First-principles data

We ran PBEsol on a kink in a step parallel to the [001] direction on the (110) facet of W (space group Im-3m, no. 229) (stepped and kinked (14 7 -1) surface, not reconstructed, inter-kink distance = 11.0 Å, terrace width = 6.7 Å, at the W site coordinated by 9 atoms within 3.28 Å) and found that its displacement u⊥ from the bulk lattice site (normal to the vicinal plane, positive outwards) is -0.12 angstrom, its average bond length change relative to bulk is -2.1 % and its centroid of the occupied d-projected DOS with respect to EF is -2.35 eV.